{"formula": "Ta8Ag", "sg": "I4/mmm, No. 139", "xc": "PBEsol", "lowest optical-branch frequency at the BZ center (negative for an imaginary mode) [cm-1]": 82.59}
{"formula": "Cr4N", "sg": "Cmmm", "case": "at 2.5 GPa", "xc": "HSE06", "remark": "without LO-TO splitting", "top zone-centre optical mode [cm-1]": 625}
{"formula": "Cd5S3Se2", "sg": "I-4m2, No. 119", "case": "uniaxially strained by -1% along [001]", "xc": "DD-RSH-CAM", "theoretical E_gap [eV]": 2.19}
{"formula": "Hf4RhZn", "sg": "P4/mmm, No. 123", "xc": "PBEsol", "electronic density of states near the Fermi level (within about 0.2 eV) [states/eV per atom]": 0.633, "G_Hill [GPa]": 60.58, "E_Hill [GPa]": 158.2, "C11 [GPa]": 210.6, "C12 [GPa]": 105.2, "C13 [GPa]": 109.0}
{"formula": "CoAl4As4Se", "sg": "R3m, No. 160", "xc": "PET-OMat-S (machine-learned potential)", "K0 [GPa]": 61}
{"formula": "ZnAgVO4", "sg": "I-4", "xc": "PBEsol", "K0 [GPa]": 51}
{"formula": "Sr4PbTe5", "sg": "I4/mmm, No. 139", "xc": "optB88-vdW", "me* [m_0]": 0.18}
{"formula": "I8BrCl3", "sg": "P1, No. 1", "xc": "HSE06+D3(BJ)", "heat of formation [eV per atom]": -0.45}